crystal, symmetry, system, theory, result
tetragonal CuGa4AlTe8, P-42m, "+3% uniaxial strain along [001], other dimensions held", DFT-r2SCAN, threshold energy for strong absorption (10 per micrometer) 1.851 eV; reflectance at 589 nm 32.80 %; optical constant n at 589 nm 3.512; imaginary refractive index (589 nm) 0.740; optical constant n at 193 nm 1.538; imaginary refractive index (193 nm) 2.217
triclinic C6H8Al2O4, P-1, at 6 GPa, DFT (LDA), calculated lowest direct bandgap 3.026 eV
trigonal InGa7Se7S, P3m1, +3% biaxial strain in the (0001) plane, PET-OMAD-S+D3(BJ) (machine-learned potential), volume per atom 24 Å³ per atom
orthorhombic BaSrHfS4, Cmmm, -0.5% biaxial strain in the (001) plane, DFT-HSE06, calculated lowest direct bandgap 1.489 eV; energy difference ΔE with respect to the unstrained lattice 0.455 meV per atom; ⟨σ∥⟩ (tension positive) -0.548 GPa